According to GGA-PBEsol, the (001) surface of TiO2 (Pnma) (4.5 Å film) has a CBM depth below vacuum of 4.2 eV. When TiO2 (phase not stated) is measured, the electron affinity is 3.9 eV. At the PBEsol+D3(BJ) level, a sheet of InGaSe2 (P-3m1) (3 layers) (remark: doubtful) shows a CBM depth below vacuum of 4.8 eV.